r2SCAN meta-GGA gives SbO2(OH) in Fdd2, #43 a volume of 14 Å³/atom.
r2SCAN meta-GGA predicts that Cu2InGaO4 in R-3m, #166 has a volume of 12 Å³/atom.
r2SCAN meta-GGA predicts that LaRhGe3 in I4mm, #107 has a volume of 20 Å³/atom.
r2SCAN meta-GGA predicts that Dy2Tl5In in P4/mmm, #123 has a volume of 26 Å³/atom.
r2SCAN meta-GGA gives Nd8Ti8O19Se9 in C2/m, #12 a volume of 17 Å³/atom.
r2SCAN meta-GGA predicts that SrPt3Be2 in P6/mmm, #191 has a volume of 16 Å³/atom.
r2SCAN meta-GGA predicts that TiCoGe in P-62m, #189 has a volume of 14 Å³/atom.
r2SCAN meta-GGA gives Zn2BeH2F4 in C2, #5 a volume of 12 Å³/atom.
r2SCAN meta-GGA predicts that RhZnH in P4/mmm has a volume of 10 Å³/atom.
r²SCAN+D4 gives Hg2WO4 in I222, #23 a volume of 18 Å³/atom.
DFT (PBEsol) predicts that Ca2Mg14Ag3 in R-3m, #166 has a volume of 23 Å³/atom.
rev-vdW-DF2 predicts that LiBH4 in I-4, #82 has a volume of 8 Å³/atom.